Computed values

silicon (100)-(2×1) with a single hydrogen on each dimer atom, after 6.8 H per nm² are replaced by chlorine, 1.18 nm² surface cell by r2SCAN+rVV10 (remark: from a provisional projection) => mean ICOHP in the starting surface of the silicon–silicon back bonds that remain intact, surface Si subsequently bonded to 1 added Cl -5.35 eV, final-state average ICOHP of the unbroken back bonds to Si of surface Si atoms having 1 added Cl neighbors -5.29 eV
initially bare β-Si3N4(10-10), after adsorbing 3.0 HF per nm², 1.32 nm² cell by r2SCAN+rVV10 (remark: a rebuilt layer, which a real surface needn't reach; from a provisional projection) => ⟨ICOHP⟩ of intact N–Si back bonds, before modification, surface N sites taking up 1 added H -10.63 eV, post-modification mean ICOHP of surviving back bonds to Si at surface N bonded to 1 added H -8.55 eV
4H-SiC(0001), with one H on each top Si atom, after adsorbing 2.0 H per nm², 0.98 nm² surface cell by r2SCAN+rVV10 (remark: a rebuilt layer, which a real surface needn't reach; from a provisional projection; on the hexagonally stacked one of this polytype's two terraces) => ⟨ICOHP⟩ of intact C–Si back bonds, before modification, surface C sites taking up 1 added H -7.02 eV, post-modification mean ICOHP of surviving back bonds to Si at surface C bonded to 1 added H -6.90 eV
fully dehydroxylated, siloxane-bridged α-quartz SiO₂(0001) following uptake of 4.9 HF/nm² on the clean surface, 1.44 nm² surface cell by r2SCAN+rVV10 (remark: a rebuilt layer, which a real surface needn't reach; from a provisional projection) => average ICOHP of uncleaved oxygen–silicon back bonds before the surface is modified (raised surface O with 1 added H attached) -9.01 eV, mean ICOHP of unbroken O–Si backbonds after surface modification (lifted surface O bound to 1 added H) -9.54 eV
initially bare Si0.5Ge0.5(100), with buckled dimers (p(2×2)), after adsorbing 13.1 Br per nm², 1.23 nm² cell by r2SCAN+rVV10 (remark: a rebuilt layer, which a real surface needn't reach; from a provisional projection; one random arrangement of the alloy) => average ICOHP of uncleaved germanium–silicon back bonds before the surface is modified (raised surface Ge with 1 added Br attached) -5.12 eV, mean ICOHP of unbroken Ge–Si backbonds after surface modification (lifted surface Ge bound to 1 added Br) -5.12 eV
initially bare CoSi2(111), ending in a Si-Co-Si trilayer, after adsorbing 12.8 H per nm², 1.10 nm² cell by r2SCAN+rVV10 (remark: from a provisional projection) => ⟨ICOHP⟩ of intact Co–Si back bonds, before modification, surface Co sites taking up 1 added H -2.06 eV, post-modification mean ICOHP of surviving back bonds to Si at surface Co bonded to 1 added H -1.92 eV